Calculated properties

| Compound | Symmetry | Functional | Frequency of the lowest Γ-point optical mode (negative values denote imaginary frequencies) [1/cm] |
|---|---|---|---|
| Rb2TaBr6 | Fm-3m | DFT (PBEsol) | 22.01 |
| NiMg3 | Pm-3m | DFT (PBEsol) | 125.9 |
| FePd2Al3 | P4/mmm | DFT (PBEsol) | 90.52 |
| Pt7In | Fm-3m | PET-OMat-S (machine-learned potential) | 64.60 |
| MoPd7 | I4/mmm | hybrid DFT (HSE06) | 97.26 |
| MgPbSnSe3 | P3m1 | MACE-MPA-0 (machine-learned potential) | 46.69 |
| Mn3FeNi4 | P4/mmm | rVV10 | 90.54 |
| LaPd4Al | Cmmm | PET-OMat-S (machine-learned potential) | 60.12 |
| LaAuGa2Al4 | P4/mmm | DFT (r2SCAN) | 65.98 |
| SrPbSSe | R3m | MACE-MPA-0 (machine-learned potential) | 45.91 |
| MoIr5 | Cmmm | PET-OMat-S (machine-learned potential) | 96.28 |
| NbV3Rh12 | Im-3m | PET-MAD-S 1.6 (machine-learned potential) | 96.85 |